DFT results

| compound | system | theory | remark | ²H NMR quadrupolar coupling parameter C_Q [MHz] | electric-field-gradient (EFG) asymmetry η |
|---|---|---|---|---|---|
| amorphous InGaZnO4 cooled from the melt at 270 K/ps | H atom (of a hydroxyl; nearest O at 0.982 and 1.72 Å; its O has Ga at 1.96 Å (which has 5 O), Ga at 1.99 Å (5 O)) at interstitial H (charge -1; as a hydroxyl; nearest metals Ga at 2.6 Å, Zn at 2.6 Å, Ga at 2.7 Å, Zn at 2.7 Å and In at 3.0 Å) | LAK on r2SCAN geometries | such values missed their lab check, which had only other elements; a learned potential made the glass; it may ionize in a larger cell; metals trap two of the electrons, and in HSE06 such forms are almost never as stable as charge +1; includes a lasting rearrangement of the glass | 0.235 | 0.01 |